Calculated properties

Al3GaP2As2 [No. 38], [100] axis strained uniaxially by +0.8% by r2SCAN -> a-axis lattice constant 3.974 Å, cell parameter along the b axis 7.880 Å, cell parameter along the c axis 11.10 Å, D_calc 3.463 g/cm³, average nearest-neighbor distance ⟨d_NN⟩ 2.401 Å, shortest bond length from P to its first coordination sphere 2.385 Å